Simulation summary

Formula	Space group	Theory	Spin-orbit-corrected cohesive energy E_coh [eV atom⁻¹]
rhombohedral Ir(SH)S	R3m	r2SCAN+rVV10	4.17
tetragonal KIrCl2F4	P42/mcm	DFT (r2SCAN)	3.40
rhombohedral K2Cu2OsO6	R-3m	DFT (r2SCAN)	4.32
monoclinic K3Cu3Ta2S8	C2/c	r2SCAN+rVV10	4.58
CaHfO3	Cmcm	DFT (r2SCAN)	6.95
ZnPt(CN)6	Fm-3m	DFT (r2SCAN)	5.50
monoclinic C18H16N4Pt	C2/c	r2SCAN+rVV10	5.15
Li3Ir2H9	P63/mmc	DFT (r2SCAN)	3.10
orthorhombic K5TaO4Cl2	Amm2	DFT (r2SCAN)	4.47
orthorhombic Mg2OsH4	Cmcm	DFT (r2SCAN)	3.29
C13H13Cl3N2OPt	P-1	r2SCAN+rVV10	4.81
tetragonal Rb2OsF6	I4/mmm	DFT (r2SCAN)	4.11
rhombohedral YIrF6	R-3	DFT (r2SCAN)	4.93
monoclinic KTaS4	C2/c	r2SCAN+rVV10	4.56